{"compound": "decomposition of adsorbed Mo(CO)6 to adsorbed Mo(CO)5 and adsorbed CO on the Mo(321) surface", "method": "rev-vdW-DF2", "remark": "this method puts whole depositions too far uphill", "reaction energy with each species adsorbed separately [eV]": -1.11}
{"compound": "amorphous SiO2 with 4.1 OH per nm²", "system": "reaction O-H* + RuCpEt(CO)2 → O-Ru(C5H5)(CO)2* + C2H6 (RuCpEt(CO)2 = dicarbonyl(cyclopentadienyl)(ethyl)ruthenium), 1.45 nm² cell", "method": "HSE06-D3(BJ)//r2SCAN+rVV10", "remark": "not checked against measurements; one patch of a glass that a learned potential made; the slab has a lower form", "reaction energy before product desorption, relative to the separated reactants [eV]": -1.46, "ΔE_rxn (separated reactants → separated products) [eV]": -1.27, "gaseous product desorption energy [eV]": 0.19}
{"compound": "dissociation of adsorbed RhCl2 into adsorbed RhCl and Cl on Rh(211)", "method": "rev-vdW-DF2", "remark": "this method puts whole depositions too far uphill", "reaction energy with each species adsorbed separately [eV]": -0.36}
{"compound": "ring cleavage of surface-bound cyclo[C(CHC)CCCHCHCH] to give the open-chain species CCHCHCHC(C)CHC* on Ru(10-11)", "method": "optB88-vdW//rev-vdW-DF2", "remark": "not checked against measurements", "reaction energy with each species adsorbed separately [eV]": -0.25}
{"compound": "bare Cu(111)", "system": "reaction HexSH → C6H13S* + H* (by S-H scission; HexSH = hexanethiol), 0.88 nm² cell", "method": "RPBE//r2SCAN+rVV10", "remark": "not checked against measurements", "adsorbed-product state energy with respect to the isolated reactants (with annealing of the surface) [eV]": -0.03}
{"compound": "reaction C2* → 2 C* on Si-terminated tetragonal MoSi2(112)", "method": "rev-vdW-DF2", "remark": "not checked against measurements; the surface itself rearranges", "reaction energy with each species adsorbed separately [eV]": 0.50}
{"compound": "β-Si3N4(0001) with 6.0 F and 6.0 NH per nm²", "system": "etch step (*N)SiF3 + *Si-F → *N-*Si + SiF4(g), where the two that stay were already bonded before the step (SiF4 leaving, with a neighbour's F; once the site has reacted with 2 HF), 1.50 nm² cell", "method": "HSE06-D3(BJ)//r2SCAN+rVV10", "remark": "r2SCAN+rVV10 missed its lab check on desorption", "ΔE to the separated products [eV]": 3.13}
{"compound": "reaction Ti(CH3CH(CH3)O)2* → Ti(CH3CH(CH3)O)* + CH3CH(CH3)O* on Si-terminated C54-TiSi2(111)", "method": "optB88-vdW//rev-vdW-DF2", "remark": "this method puts whole depositions too far uphill", "reaction energy with each species adsorbed separately [eV]": 0.13}
{"compound": "CH2CC* dissociation to CH2C* + C* on β-Mo2N(001) (Mo/N termination)", "method": "RPBE//rev-vdW-DF2", "remark": "not checked against measurements; the program warned about an electronic state", "reaction energy with each species adsorbed separately [eV]": -0.61}
{"compound": "reaction Co(EtCp)* → Co(cyclo[C(CHCH3)CHCHCHCH])* + H* on Si-terminated CoSi2(111)", "method": "optB88-vdW//rev-vdW-DF2", "remark": "this method puts whole depositions too far uphill", "reaction energy with each species adsorbed separately [eV]": 0.17}
{"compound": "Si0.5Ge0.5(100)-(2×1) surface, each dimer atom capped by one F", "system": "etch step (*Si)2(*SiF)GeF + H(g) → (*Si)(*SiF)GeHF + *Si• (H• breaking the Ge-Si back bond, from the Ge side), reactant-state bonds at one Ge centre: r(Ge–F) = 1.74 Å, r(Ge–Si) = 2.40/2.41/2.46 Å, cell area = 1.22 nm²", "method": "HSE06-D3(BJ)//r2SCAN+rVV10", "remark": "not checked against measurements; one random arrangement of the alloy; other bonds change too", "ΔE from the separated reactants to the product [eV]": -1.32}
{"compound": "reaction AlH2(Cp)* → AlH(Cp)* + H* on Al/Rh-terminated RhAl(110)", "method": "rev-vdW-DF2", "remark": "this method puts whole depositions too far uphill", "reaction energy with each species adsorbed separately [eV]": -0.01}
{"compound": "HCl* → Cl* + H* on Al-terminated RuAl(100)", "method": "optB88-vdW//rev-vdW-DF2", "remark": "not checked against measurements", "reaction energy with each species adsorbed separately [eV]": -1.97}
{"compound": "reaction Ti(C2H4)Br3* → TiBr3* + C2H4* on Al-terminated γ-TiAl(110)", "method": "r2SCAN+rVV10//rev-vdW-DF2", "remark": "this method puts whole depositions too far uphill; the energy of spin polarization is rev-vdW-DF2's; the slab's lower magnetic state isn't used", "reaction energy with each species adsorbed separately [eV]": 0.46}
{"compound": "dissociation of adsorbed CHCHCCH into adsorbed CHCCHC and H on Ir(211)", "method": "r2SCAN+rVV10//rev-vdW-DF2", "remark": "not checked against measurements", "reaction energy with each species adsorbed separately [eV]": -0.07}
{"compound": "reaction Ti(CH3NCH2)(N(CH3)2)2(Cp)* → Ti(N(CH3)2)2(Cp)* + CH3NCH2* on Al-terminated Al3Ti(110)", "method": "RPBE//rev-vdW-DF2", "remark": "this method puts whole depositions too far uphill", "reaction energy with each species adsorbed separately [eV]": -0.95}
{"compound": "dissociation of adsorbed COH into adsorbed CO and H on W(110)", "method": "r2SCAN+rVV10//rev-vdW-DF2", "remark": "not checked against measurements", "reaction energy with each species adsorbed separately [eV]": -0.82}
{"compound": "H-covered Si(001)-2×1, with one C atom in the nearest like top site that isn't bonded to the site", "system": "reaction H* + H* → H2(g) (recombinative desorption) at the two atoms of one dimer (Si-H and Si-H), 2.36 nm² cell", "method": "r2SCAN+rVV10", "remark": "not checked against measurements", "reaction energy including product desorption [eV]": 2.18, "reaction energy to the adsorbed products, before desorption [eV]": 2.17, "ΔE_des of the gaseous product [eV]": 0.01}
{"compound": "OSG (SiCOH) with a Si-CH2-Si to Si-O-Si ratio of 1:3 (Si32C16O48H32 cell)", "system": "reaction Si-C + HF → Si-F + H-C of one molecule with one Si-C bond, scission of one 1.86 Å bond chosen for its low-lying transition state, with 2 O and 2 C around the attacked silicon and 2 H and 2 Si around the leaving carbon, whose other bonds lie 105°, 106° and 126° from it", "method": "rev-vdW-DF2 on r2SCAN+rVV10 geometries", "remark": "the same calculation in r2SCAN+rVV10 missed its lab check on reaction energies; the glass is a bond-switching model", "product-state energy with the free molecule plus empty glass as the zero of energy (negative = more stable) [eV]": -1.24}
{"compound": "the reaction Ni(CH2CHCH2)(Cp)* + O* → Ni(CH2CHCH)(Cp)* + OH* on Ni(111)", "method": "optB88-vdW//rev-vdW-DF2", "remark": "this method puts whole depositions too far uphill", "reaction energy with each species adsorbed separately [eV]": -1.36}
{"compound": "otherwise clean Ge(001)-2×1, with one C atom as the first atom's partner in its dimer", "system": "reaction H* + H* → H2(g) (recombinative desorption) at neighbouring atoms of two dimers in one row (Ge-H and Ge-H), 2.56 nm² cell", "method": "RPBE//r2SCAN+rVV10", "remark": "not checked against measurements; a structure isn't fully relaxed; its electronic state is in doubt", "reaction energy to the adsorbed products, before desorption [eV]": 0.93}
{"compound": "formation of adsorbed EtCp and SiH2 from adsorbed cyclo[C(CH2CH3)(SiH2)CHCHCHCH] on CsCl-type RuSi(110) terminated by both ruthenium and silicon", "method": "rev-vdW-DF2", "remark": "not checked against measurements", "reaction energy with each species adsorbed separately [eV]": 0.33}
{"compound": "Al(CH3)2F* dissociation to Al(CH3)F* + CH3* on Al3Ta(110)-Al", "method": "r2SCAN+rVV10//rev-vdW-DF2", "remark": "this method puts whole depositions too far uphill", "reaction energy with each species adsorbed separately [eV]": 0.40}
{"compound": "OH-terminated disordered RuO2 layer on Ru(0001) at 3.8 OH/nm², modelling native ruthenium oxide", "system": "reaction HfCl4 → HfCl3* + Cl* at a full inhibitor layer of aniline (bound by aniline + OH* → C6H6N* + H2O; 3.8 per nm²), less one molecule per cell,, supercell area of 1.57 nm²", "method": "optB88-vdW//r2SCAN+rVV10", "remark": "not checked against measurements; its electronic state is in doubt; one patch of a glass that a learned potential made", "reaction energy before product desorption, relative to the separated reactants [eV]": -2.81}
{"compound": "SiH3SiHSiH3 dissociation into SiH3SiH and SiH3 on the Si-terminated (011) surface of IrSi (lattice axes b < a < c)", "method": "r2SCAN+rVV10//rev-vdW-DF2", "remark": "not checked against measurements; an adsorbate has partly split", "reaction energy with each species adsorbed separately [eV]": -0.82}
{"compound": "the reaction cyclo[CH(SiCl3)CHCHCHCH]* → cyclo[CH(SiCl2)CHCHCHCH]* + Cl* on Si-terminated TiSi(210) (axes b < c < a)", "method": "RPBE//rev-vdW-DF2", "remark": "not checked against measurements", "reaction energy with each species adsorbed separately [eV]": -1.13}